{"compound": "K2CdGe", "space_group": "Cmcm", "system": "with the lattice vectors of K2CdSn", "method": "SevenNet-0 (machine-learned potential)", "bulk modulus B [GPa]": 8}
{"compound": "Ba4RuAu", "space_group": "C2/m", "method": "DFT-PBEsol", "bulk modulus B [GPa]": 13}